Calculated properties

With DD-PBE0 on HSE06 geometries, we obtain for a Si–vacancy defect pair (Si_Al–V_O) in alpha-Al2O3 (space group R-3c, No. 167) (charge 0, spin 1/2, about C1 symmetry, nucleus: Al with 5 O at 1.85 to 2.00 Å, 3.48 Å from the atom with the most spin) (remark: this charge is never the stable one; the isotropic part lacks core polarization) an isotropic ²⁷Al hyperfine coupling a of 262 MHz and an axial ²⁷Al hyperfine coupling b (A∥ = a + 2b) of 15.6 MHz.
With PBEsol on HSE06 geometries, we obtain for an O–vacancy defect pair (O_N–V_N) in AlN (charge +1, spin 1/2, about Cs symmetry, nucleus: Al with 3 N at 1.87 to 1.90 Å, 3.1 Å from the atom with the most spin, mean of 2 alike) (remark: the isotropic part lacks core polarization) an isotropic ²⁷Al hyperfine coupling a of 140 MHz and an axial ²⁷Al hyperfine coupling b (A∥ = a + 2b) of 11.4 MHz.